Computed values

## trigonal Li₃Fe₂GaO₆ in P-3m1, no. 164
HSE results
computed minimum direct band gap: 2.97 eV